LiBrF6 in R-3m / optB88-vdW / heat of formation: -1.47 eV per atom
PbRhF6 in R-3m / GGA-PBEsol / heat of formation: -1.85 eV per atom